Within r²SCAN+rVV10, CsLaSiSe4 in P2_1 is found to have an absolute value of eQV_zz/h at the lanthanum nucleus of 34.8 MHz, a highest ν_NQR(La) of 7.25 MHz, a principal component of the electric field gradient at the silicon site of -0.98 ×10²¹ V/m² and an EFG asymmetry parameter η at the Si site of 0.39.

Within r²SCAN+U+rVV10, Cs2CuHgCl6 in I4/mmm is found to have an absolute value of eQV_zz/h at the copper nucleus of 55.9 MHz and a highest ν_NQR(Cu) of 27.9 MHz.

NiV2O6·4H2O in C2/c was studied in r²SCAN+U, where its absolute value of eQV_zz/h at the vanadium nucleus equals 6.10 MHz and its highest ν_NQR(V) equals 1.30 MHz.

Within r2SCAN, NiGeAs4 in P2_1/c is found to have an absolute value of eQV_zz/h at the germanium nucleus of 5.83 MHz and a highest ν_NQR(Ge) of 0.932 MHz.

Gd3AlVS7 in P6_3 was studied in r2SCAN, where its absolute value of eQV_zz/h at the aluminum nucleus equals 0.673 MHz, its highest ν_NQR(Al) equals 0.202 MHz, its principal component of the electric field gradient at the vanadium site equals -0.80 ×10²¹ V/m², its EFG asymmetry parameter η at the V site equals 0.09, its absolute value of eQV_zz/h at the vanadium nucleus equals 1.01 MHz and its highest ν_NQR(V) equals 0.216 MHz.

Ba4Pd2CuZn in P-6m2 was studied in r²SCAN+rVV10, where its absolute value of eQV_zz/h at the zinc nucleus equals 20.7 MHz and its highest ν_NQR(Zn) equals 6.21 MHz.

Within r²SCAN+rVV10, C2H20GaNO14S2 in P2_1 is found to have an absolute value of eQV_zz/h at the gallium nucleus of 4.49 MHz and a highest ν_NQR(Ga) of 2.28 MHz.

MnNiRhGe in I-4m2 was studied in r2SCAN, where its absolute value of eQV_zz/h at the nickel nucleus equals 3.25 MHz, its highest ν_NQR(Ni) equals 1.63 MHz, its principal component of the electric field gradient at the rhodium site equals 0.86 ×10²¹ V/m², its EFG asymmetry parameter η at the Rh site equals 0.00, its principal component of the electric field gradient at the germanium site equals -0.28 ×10²¹ V/m² and its EFG asymmetry parameter η at the Ge site equals 0.00.

SrCa2Ni2 in C2/c was studied in r2SCAN, where its absolute value of eQV_zz/h at the calcium nucleus equals 2.43 MHz, its highest ν_NQR(Ca) equals 0.481 MHz, its principal component of the electric field gradient at the nickel site equals -2.24 ×10²¹ V/m², its EFG asymmetry parameter η at the Ni site equals 0.43, its absolute value of eQV_zz/h at the nickel nucleus equals 8.76 MHz and its highest ν_NQR(Ni) equals 4.51 MHz.

Na3VO4·3H2O in R3 was studied in r2SCAN, where its absolute value of eQV_zz/h at the vanadium nucleus equals 3.73 MHz and its highest ν_NQR(V) equals 0.800 MHz.

Within r2SCAN, SrPdAuAl2 in P4/nmm is found to have an absolute value of eQV_zz/h at the palladium nucleus of 8.58 MHz and a highest ν_NQR(Pd) of 2.58 MHz.

La2NIBr2 in C2/m was studied in r²SCAN+rVV10, where its absolute value of eQV_zz/h at the iodine nucleus equals 99.6 MHz and its highest ν_NQR(I) equals 29.3 MHz.

Within r2SCAN, CsRb2PdF5 in P4/mbm is found to have an absolute value of eQV_zz/h at the rubidium nucleus of 16.4 MHz and a highest ν_NQR(Rb) of 8.42 MHz.

Within r²SCAN+rVV10, RbK2GaSb2 in Ibam is found to have an absolute value of eQV_zz/h at the potassium nucleus of 3.63 MHz, a highest ν_NQR(K) of 1.84 MHz, a principal component of the electric field gradient at the gallium site of 0.95 ×10²¹ V/m², an EFG asymmetry parameter η at the Ga site of 0.39, an absolute value of eQV_zz/h at the gallium nucleus of 3.93 MHz and a highest ν_NQR(Ga) of 2.02 MHz.

Within r²SCAN+rVV10, Rb2MgP2Se6 in P21/c is found to have an absolute value of eQV_zz/h at the magnesium nucleus of 2.88 MHz, a highest ν_NQR(Mg) of 0.859 MHz, a principal component of the electric field gradient at the phosphorus site of -0.55 ×10²¹ V/m² and an EFG asymmetry parameter η at the P site of 0.67.

Within r2SCAN, SrTa2N4 in Cmcm is found to have an absolute value of eQV_zz/h at the tantalum nucleus of 1159 MHz and a highest ν_NQR(Ta) of 240 MHz.

TiTaPdAu in P4mm was studied in r2SCAN, where its absolute value of eQV_zz/h at the tantalum nucleus equals 874 MHz, its highest ν_NQR(Ta) equals 187 MHz, its principal component of the electric field gradient at the palladium site equals -7.58 ×10²¹ V/m², its EFG asymmetry parameter η at the Pd site equals 0.00, its absolute value of eQV_zz/h at the palladium nucleus equals 121 MHz and its highest ν_NQR(Pd) equals 36.3 MHz.

Within r2SCAN, Cu2InVS4 in Ama2 is found to have an absolute value of eQV_zz/h at the vanadium nucleus of 0.808 MHz and a highest ν_NQR(V) of 0.170 MHz.

La2MgCrO6 in C2/m was studied in r²SCAN+U, where its absolute value of eQV_zz/h at the magnesium nucleus equals 1.09 MHz, its highest ν_NQR(Mg) equals 0.296 MHz, its principal component of the electric field gradient at the chromium site equals -8.43 ×10²¹ V/m², its EFG asymmetry parameter η at the Cr site equals 0.09, its absolute value of eQV_zz/h at the chromium nucleus equals 30.6 MHz and its highest ν_NQR(Cr) equals 15.3 MHz.

Within r²SCAN+rVV10, CsCuTcBr6 in P312 is found to have an absolute value of eQV_zz/h at the copper nucleus of 4.80 MHz, a highest ν_NQR(Cu) of 2.40 MHz, a principal component of the electric field gradient at the technetium site of 0.183 ×10²¹ V/m², an EFG asymmetry parameter η at the Tc site of 0.84, an absolute value of eQV_zz/h at the technetium nucleus of 0.570 MHz and a highest ν_NQR(Tc) of 0.089 MHz.

Within r2SCAN, La2MgIr4Ga3 in P-4m2 is found to have an absolute value of eQV_zz/h at the magnesium nucleus of 1.17 MHz and a highest ν_NQR(Mg) of 0.351 MHz.

Within r²SCAN+U, Ba2NiRhO6 in Fm-3m is found to have an absolute value of eQV_zz/h at the nickel nucleus of 0.471 MHz, a highest ν_NQR(Ni) of 0.235 MHz, a principal component of the electric field gradient at the rhodium site of 0.47 ×10²¹ V/m², an EFG asymmetry parameter η at the Rh site of 0.00, a principal component of the electric field gradient at the oxygen site of 11.3 ×10²¹ V/m² and an EFG asymmetry parameter η at the O site of 0.00.

C5H11NNiO7S in P2_1 was studied in r²SCAN+rVV10, where its absolute value of eQV_zz/h at the nickel nucleus equals 7.08 MHz, its highest ν_NQR(Ni) equals 3.86 MHz, its principal component of the electric field gradient at the sulfur site equals -27.5 ×10²¹ V/m², its EFG asymmetry parameter η at the S site equals 0.63, its absolute value of eQV_zz/h at the sulfur nucleus equals 46.2 MHz and its highest ν_NQR(S) equals 24.6 MHz.

Sr(BF4)3 in P6_3/m was studied in r2SCAN, where its absolute value of eQV_zz/h at the boron nucleus equals 0.247 MHz and its highest ν_NQR(B) equals 0.130 MHz.